First-principles data

compound & system & functional & remark & log10 of the forward prefactor in s⁻¹ at 250 °C, with the adsorbed state as the initial state & log k (base 10, k in s⁻¹) for the surface reaction from the adsorbed state at 250 °C \\
\hline
bare Cu(111) & reaction RuO4 → RuO3* + O* at a full inhibitor layer of butylamine (bound by BuNH2 → C4H10N* + ½ H2; 6.1 per nm²), 1.48 nm² cell, gas at 10 Pa & transition-state theory on r2SCAN+rVV10 & not checked against measurements; from a constrained structure, not a true saddle; the adsorbed precursor is ionized, so this holds only at about one per cell; the rate leaves out the wait in a deeper state, so may be far too fast; the top may be a constrained point on the way into the layer; with estimated vibrations & 12.1 & -0.4 \\